First-principles data

Q: What does CCSD(T)//PBE0-D3(BJ) give for the gas-phase reaction Ge(NHMe)4 → GeH(NHMe)3 + HN=CH2 (remark: not checked against measurements)?
A: The H_TS − H_reactants at 298 K, single step is 311.9 kJ mol⁻¹.

Q: What does optB88-vdW//rev-vdW-DF2 give for H loss from CH2CHC* to give CHCHC* and H* on the Si-terminated (210) facet of TiSi (axis convention b < c < a) (remark: the same calculation in rev-vdW-DF2 missed its lab check)?
A: The reaction barrier measured from the adsorbed reactant is 0.94 eV.

Task: estimate the r²SCAN + T-matrix and Boltzmann transport result for substitutional Se on the As site in InAs ([defect] = 1×10²⁰ cm⁻³, q = +1, ignoring scattering from mobile carriers) (remark: this method missed its lab check on dopants that give free carriers; the host's gap nearly or wholly closes in this functional).
Answer: lattice thermal conductivity at 300 K with defect scattering from the mass difference only 24.2 W m⁻¹ K⁻¹

Q: What does rev-vdW-DF2 give for the surface reaction CH2C(O)NC_ads → CH2CO_ads + CN_ads over Ni(111) (remark: not checked against measurements)?
A: The reaction energy E_rxn, non-interacting separate adsorbates is -0.09 eV.

Task: estimate the r2SCAN result for an O atom (bonded to 4 Zn; 3.02 Å from the defect) at an O vacancy (charge 0; the missing O was bonded to 3 In and 1 Zn; nearest metals In at 1.5 Å, In at 2.0 Å, In at 2.4 Å, Zn at 2.5 Å and Zn at 3.1 Å) in glassy InGaZnO4 (remark: such values missed their lab check; a learned potential made the glass).
Answer: ¹⁷O QCC (C_Q) 3.33 MHz and EFG asymmetry parameter η 0.13

Q: What does CCSD(T)//ωB97X-D3(BJ) give for dissociative ionization of gas-phase ZrO(OH)2 by electron impact to give Zr(OH)2⁺ + O + 2e⁻ (remark: not checked against measurements)?
A: The thermochemical threshold at 0 K is 13.75 eV.

Task: estimate the ωB97M-V//ωB97X-D3(BJ) result for the Ca + O2CH dissociation channel of the isolated Ca(O2CH) molecule (remark: not checked against measurements).
Answer: 0 K bond dissociation energy 4.61 eV

Q: What does r²SCAN-D4//ωB97X-D3(BJ) give for gaseous SnH3(SiH3) (name: trihydrido(silyl)tin) (remark: not checked against measurements)?
A: The vertical ionization potential is 9.96 eV and the IP_ad is 8.98 eV.

Task: estimate the rev-vdW-DF2 result for CH3Cl* on NiSi(010) (Ni/Si termination, cell with b < a < c).
Answer: ΔE_ZPE upon adsorption 0.02 eV, adsorbate net charge from Bader charge analysis 0.01 e, work function change upon adsorption at one adsorbate per 1.16 nm² -0.66 eV and wavenumber of the stiffest harmonic adsorbate mode 3090 cm⁻¹

Q: What does B3LYP-D4/C-PCM with no outer waters give for [NbOF2(OH)(H2O)2] dissolved in water (distorted octahedron, spin multiplicity 1)?
A: The harmonic wavenumber of the highest-frequency mode is 3834 cm⁻¹.

Q: What does RPBE give for Ni on Si's site paired with one Si vacancy in Ni3Si [Pm-3m, cubic] (remark: the same calculation in r2SCAN missed its lab check on diffusion in compounds; uses lower magnetic states in which it wasn't relaxed)?
A: The diffusion energy barrier is 1.67 eV, the activation energy for diffusion (formation + migration), stoichiometric crystal at 300 °C is 4.58 eV and the migration barrier E_m (reference: lowest metastable intermediate on the minimum-energy path) is 1.57 eV.

Task: estimate the r²SCAN+rVV10 result for polar orthorhombic (Pca21) ZrO2 with Y on 6.25% of the cation sites and Ta on 6.25% of the cation sites ((001) film at -2% biaxial strain, one quasi-random Zr28Y2Ta2O64 cell, uniform polarization reversal through the tetragonal structure).
Answer: transition-state volume per cation 33.16 Å3 and calculated energy band gap (at the transition state) 4.24 eV

Task: estimate the r²SCAN-D4//ωB97X-D3(BJ) result for the gas-phase dissociative ionization e⁻ + InEt2Cl → InEt2 + Cl⁺ + 2 e⁻ (remark: not checked against measurements).
Answer: thermochemical threshold at 0 K 17.34 eV

Q: What does rev-vdW-DF2 on r²SCAN+rVV10 geometries give for the reaction Si-N + H2 → Si-H + H-N of one molecule with one Si-N bond in hydrogenated amorphous silicon nitride (SiN:H) with 20% H (modelled as Si44N62H26) (at one 1.8 Å bond picked as typical, with the attacked Si bonded to 4 N, and the leaving N to 3 Si at angles of 113° and 140° to the bond) (remark: the same calculation in r2SCAN+rVV10 missed its lab check on reaction energies; the glass is a bond-switching model)?
A: The ΔE_rxn (vs. free molecule + empty glass, negative = favourable) is 1.56 eV.

Q: What does r2SCAN give for wurtzite AlN with Zn on 12.5% of the cation sites and Zr on 12.5% of the cation sites (stress-free, one quasi-random Al36Zn6Zr6N48 cell, single domain) (remark: not checked against measurements)?
A: The piezoelectric stress constant e33 is 2.08 C/m², the piezoelectric stress constant e31 is -0.73 C/m², the piezoelectric stress constant e15 is -0.28 C/m² and the effective thin-film piezoelectric coefficient e31,f is -1.63 C/m².

Task: estimate the optB88-vdW//rev-vdW-DF2 result for AlF3* → AlF2* + F* on Al/Rh-terminated RhAl(110) (remark: this method puts whole depositions too far uphill).
Answer: reaction energy E_rxn, non-interacting separate adsorbates 0.59 eV